formula  symmetry  case  functional  remark  surface energy [J m-2]
Ga₂H₂Sr(112̄0) surface  P3̄m1, #164  4.4 Å thick film  SevenNet-0 (machine-learned potential)  -  0.57
AlCoPt(100) surface  I4mm, #107  4.1 Å thick film  DFT-LDA  doubtful: it includes the strain energy of another functional's geometry  2.48
AuPdSn₈(010) surface  C222, #21  5.8 Å thick film  GGA-PBE  -  0.26
LaIr2Si2  I4/mmm  (100) surface, 8.3 Å film  GGA-PBE  -  1.59